According to r2SCAN+rVV10//rev-vdW-DF2, Al₃Zr₄ (P6/mmm, hexagonal) has a formation energy per atom of -0.53 eV atom⁻¹.

At the HSE06-D3(BJ)//r2SCAN+rVV10 level, the reaction Si-H* + Ge2H6 → Si-GeH2(GeH3)* + H2 on Si0.5Ge0.5(100)-(2×1), with one H on each dimer atom (1.22 nm² cell) (remark: not checked against measurements; one random arrangement of the alloy) shows an adsorbed-product state energy with respect to the isolated reactants of -0.73 eV, a net reaction energy with reactants and products at infinite separation of -0.66 eV and a by-product desorption energy of 0.07 eV.